First-principles data

We ran MACE-MPA-0 (machine-learned potential) on Ni2Nb (Cmcm) (remark: without LO-TO splitting) and found that its highest Γ-point phonon frequency is 226 1/cm. When TiZrHf2N2 (Amm2) is calculated with MACE-MPA-0 (machine-learned potential), the average volume per atom is 15 Å³ per atom. When Mo substituting for Ag in chalcopyrite AgInS2 (I-42d) (1 in 8) is calculated with PBEsol+DMFT, the largest paramagnetic-state d-shell local moment at long times is 0.410 μ_B and the maximum instantaneous local moment of a d shell is 1.606 μ_B. We ran GGA-PBEsol on SnPbLa2O6 (R3) and found that its C33 is 80.74 GPa, its C44 is 39.38 GPa, its Poisson's ratio (Hill) is 0.341, its v_L (polycrystal) is 4.444 km s⁻¹, its S-wave velocity of the polycrystalline material is 2.183 km s⁻¹ and its Debye characteristic temperature from elastic data is 289.5 K. When V(In)⁰ (site 1 of 2) in In3AgTi12 (P4/mmm) (32-atom cell) is calculated with r²SCAN, the avg. 1NN radial relaxation around the defect (+ outward, − inward) is -0.050 Å and the maximum change in position of a host atom is 0.076 Å. When the (101) surface of BiSc2O2 (I4/mmm) (10.5 Å film) is calculated with HSE12 (remark: doubtful), the density of states N(E) averaged over approximately E_F ± 0.2 eV is 0.076 states/eV per atom. When Ge(N) in Al2NP (P-4m2) (1 in 8) is calculated with r²SCAN (remark: doubtful), the ΔE_sub is 2.9 eV. When C(i)⁰ in Sc2TeSe (P-6m2) (48-atom cell) is calculated with r²SCAN+rVV10, the density of states N(E) averaged over approximately E_F ± 0.4 eV is 0.624 states/eV per atom.